DFT results

cinnabar-type mercury selenide, Pb dopant on a Hg site (Pb_Hg), on 1 of 12 sublattice sites
functional: DD-RSH-CAM
theoretical max. energy gap near E_F: 1.176 eV
theoretical electronic gap between occupied and empty levels: 1.176 eV
measured: undoped HgSe (F-43m): band gap = 0.0 eV (zero-gap material)

In2Pd2Sc [P-3m1, no. 164], neutral In vacancy defect (Vac_In), 30-site supercell, all Δμ = 0 relative to the elemental phases
functional: DFT-PBEsol
formation enthalpy: 2.35 eV

ordered AgZnIn0.5Ga0.5 [Pm, no. 6]
functional: PET-MAD-S 1.6 (machine-learned potential)
elastic Debye temperature θ_D: 157.7 K

C5Si4W [R3m, no. 160]
functional: rev-vdW-DF2
remark: doubtful: it includes the strain energy of another functional's geometry
enthalpy of formation: -0.05 eV/atom

(100)-oriented Ir2LaMg4 surface [P42/mnm, no. 136], t_film = 8.4 Å
functional: DFT-r2SCAN
density of electronic states g(E) within roughly 0.2 eV on either side of the Fermi level: 0.354 states/eV per atom

Ta2W3S10 [P1], Br substituting for S (site 10 of 10), 1 in 20
functional: HSE06+D3(BJ)
density of electronic states g(E) within roughly 0.4 eV on either side of the Fermi level: 0.217 states/eV per atom

LaRh2Zn3 [P6/mmm, no. 191], neutral Rh vacancy defect (Vac_Rh), 36-site supercell, all Δμ = 0 relative to the elemental phases
functional: DFT-r2SCAN
formation enthalpy: 1.44 eV

(100)-oriented ordered CdSe0.5Te0.5 surface [P4/nmm, no. 129], t_film = 6.2 Å
functional: DFT-r2SCAN
remark: doubtful
density of electronic states g(E) within roughly 0.2 eV on either side of the Fermi level: 0.293 states/eV per atom